Computed values

Experimentally, Cu2O (Pn-3m) has a band gap of 2.17 eV (0 K, direct). According to r2SCAN+U, Cu2O [#64] has a theoretical band gap of 0.7 eV. At the G0W0 from PBEsol level, hexagonal HfB2 (start: PBEsol) (remark: a lower bound) shows a PBEsol+G0W0 quasiparticle lifetime of holes 2 eV below the Fermi level of 32.9 fs and a hole IMFP at 2 eV from PBEsol-based G0W0 of 23.5 nm. When Sc2Te3 (Sc2Te3 type, rhombohedral, R-3m) is measured, the density is 5.26 g/cm³ (298 K). According to optB86b-vdW, Sc2Te3 [#12] has a calculated density of 5.33 g/cc, a formation energy with respect to competing phases of 31 meV/atom and a DOS at the Fermi level of 0.04 per eV per atom. At the r2SCAN meta-GGA level, MgSn3 [#221] shows a square root of the Fermi-surface average of v_F² of 12.26 10⁵ m/s, a plasma energy along the a direction of 7.28 eV, a Drude plasma frequency for E ∥ b of 7.28 eV and an ωp (E ∥ c) of 7.28 eV.